Computed values

r²SCAN gives iron impurity at the CSL Σ5 (310)[001] symmetric tilt boundary in fcc copper (one solute atom per 0.81 nm²) (remark: not checked against measurements) a free surface segregation energy E_seg (bulk Cu substitutional reference, as-cleaved solute site, exothermic negative) of 0.17 eV.